Calculated properties

r2SCAN meta-GGA gives a neutral argon interstitial defect (Ar(i)) in Nb4AlGeC2 (P-6m2) (32-atom cell) a mean density of states in a window of roughly ±0.4 eV centred on E_F of 0.423 states/eV per atom.
TM predicts that Ti4MoRh3 (P4/mmm) has a mean density of states in a window of roughly ±0.4 eV centred on E_F of 0.916 states/eV per atom.
HSE12s predicts that Si substituting for Al (4-fold site) in Y2Cu4GaAl3 (C222) (1 in 9) has a mean density of states in a window of roughly ±0.4 eV centred on E_F of 0.399 states/eV per atom.
DFT (PBEsol) gives a silver atom occupying a gold lattice site (Ag(Au)) in Au2Cu3 intermetallic (P4/m) (1 in 12) a mean density of states in a window of roughly ±0.4 eV centred on E_F of 0.276 states/eV per atom.